Relaxed structures from a DFT study of (2,4-dimethylpentadienyl)(ethylcyclopentadienyl)ruthenium adsorbed on amorphous SiO2 with 4.1 OH per nm²

They can include metastable forms and reference structures, such as a clean host or a free molecule. Learned potentials proposed many of the starting structures, and made any amorphous part.

A slab (C14H32O60RuSi29), relaxed in r2SCAN+rVV10 with the first 34 atoms held:
136
Lattice="12.0481 0 0 -0.1842 12.0409 0 0 0 35" pbc="T T F"
H 6.495 8.504 5
H 1.397 2.37 5.221
H 5.891 4.253 5.189
H 11.44 11.547 5.236
O 0.269 11.591 5.618
O 0.771 2.226 5.933
O 8.161 3.645 6.092
H 10.633 4.226 6.212
Si 6.606 3.958 6.436
Si 6.571 8.685 6.449
Si 0.771 0.764 6.654
O 7.192 10.182 6.744
H 2.94 4.14 6.884
Si 9.444 3.98 7.027
O 5.941 2.668 7.147
O 7.549 7.546 7.092
O 5.076 8.57 7.086
O 2.237 0.405 7.21
O 6.488 5.182 7.481
O 9.145 0.083 7.704
O 11.695 0.874 7.784
O 9.067 5.368 7.81
O 3.884 10.753 7.875
O 9.703 2.679 7.951
Si 7.654 6.183 7.968
Si 7.948 10.878 8
Si 3.326 0.06 8.346
Si 10.2 1.178 8.301
Si 4.285 9.267 8.312
O 8.806 9.659 8.647
O 2.967 8.441 8.835
O 6.863 11.426 9.101
O 5.329 9.28 9.562
O 2.308 11.819 9.685
Si 3.011 4.291 8.326
O 3.006 5.886 8.46
O 4.472 1.163 8.659
Si 5.364 2.515 8.667
O 4.378 3.744 8.989
O 1.796 3.576 9.129
O 7.321 6.417 9.536
Si 2.848 7.02 9.566
O 6.529 2.625 9.802
O 10.35 1.098 9.903
Si 9.194 9.472 10.217
O 1.397 6.803 10.261
O 10.679 9.994 10.514
Si 1.295 3.306 10.647
O 11.726 3.279 10.552
O 4.131 7.025 10.573
O 8.997 7.959 10.716
Si 7.105 11.491 10.705
O 9.037 3.182 10.781
Si 10.447 2.366 10.917
Si 4.961 8.396 10.909
O 7.961 0.864 11.035
Si 7.602 2.436 11.006
Si 7.656 7.076 10.967
Si 2.007 0.276 11.142
O 8.173 10.36 11.103
O 1.942 1.91 11.199
O 0.334 11.773 11.388
O 6.404 7.986 11.495
O 1.704 4.58 11.599
Si 1.175 6.123 11.72
O 5.862 11.326 11.728
O 3.97 9.252 11.85
Si 11.418 10.57 11.831
O 7.947 6.038 12.165
O 11.721 6.131 12.333
O 2.764 11.616 12.267
O 10.721 1.834 12.411
O 0.209 9.307 12.394
O 7.103 2.762 12.511
O 1.97 7.167 12.697
O 10.351 11.226 12.888
Si 3.366 10.269 12.955
Si 1.17 8.435 13.373
Si 5.949 11.276 13.378
Si 10.289 0.698 13.479
H 8.016 10.418 13.53
H 0.911 2.902 13.645
Si 8.275 6.42 13.725
O 8.732 0.969 13.801
Si 11.229 6.546 13.849
O 9.737 7.14 13.752
Si 7.36 1.861 13.865
O 2.284 9.483 13.883
O 7.125 10.261 13.867
O 4.568 10.672 13.94
O 6.213 0.728 13.959
H 2.892 4.717 13.989
H 7.039 8.273 14.147
C 1.754 2.812 14.314
O 7.146 7.343 14.393
O 0.179 7.707 14.435
C 2.815 3.755 14.473
O 8.409 5.056 14.607
O 11.206 0.792 14.803
O 11.152 5.237 14.801
H 9.327 4.888 14.889
C 2.066 1.684 15.147
H 7.576 3.701 15.051
H 1.486 0.777 15.231
H 11.423 1.653 15.179
O 7.265 2.778 15.171
H 11.937 4.815 15.225
C 3.76 3.217 15.388
H 4.671 3.7 15.709
C 3.306 1.929 15.806
H 4.558 0.258 16.044
H 1.746 6.345 16.333
Ru 1.773 3.466 16.397
C 4.016 0.955 16.691
C 1.311 5.538 16.918
H 11.168 2.404 16.993
H 5.787 2.118 17.15
H 0.266 5.705 17.149
H 3.269 0.354 17.218
C 11.829 3.225 17.266
H 11.298 4.165 17.349
H 3.909 6.071 17.264
C 4.992 1.586 17.674
C 2.181 4.965 17.892
H 0.436 0.752 18.066
C 0.781 2.863 18.221
C 3.536 5.562 18.154
H 5.458 0.821 18.296
H 4.481 2.294 18.331
H 4.268 4.813 18.46
C 1.842 3.752 18.564
C 0.813 1.473 18.793
H 3.462 6.311 18.949
H 1.819 1.175 19.093
H 2.602 3.346 19.226
H 0.165 1.417 19.673
